## near-surface diffusion of F deeper into Si/Ti-terminated TiSi(210), axes b < c < a, the most weakly bound atom of an adsorbed layer of 10.3 F atoms/nm² (10 per cell), with the others left on the surface, from its most stable site on the surface to that up to 2.15 Å deep
RPBE + harmonic transition-state theory on rescaled rev-vdW-DF2 geometries and vibrations results
remark: not checked against measurements; metastable, as a structure with a displaced host atom lies lower
log10 of the rate constant in s⁻¹ (200 °C): -13.9
log10 of the rate constant in s⁻¹ (300 °C): -9.2
log10 of the rate constant in s⁻¹ (400 °C): -6.0

## aqueous cleavage of the Si-O bond of Si(OH)3-OB(OH)3⁻ (a cluster model of borosilicate glass) by HF2⁻ with NH4⁺, 1 M pre-complexed etchant, +3 explicit H2O, associative route
ωB97M-V/SMD//B3LYP-D4 results
remark: this method missed its lab check; the change with temperature is unreliable
Gibbs energy barrier at 80 °C (largest rise from the reactants or any minimum reached first): 59.6 kJ/mol
log10 of the Eyring rate per bond in s⁻¹ (80 °C, 1 mol/L of preassociated etchant): 4.1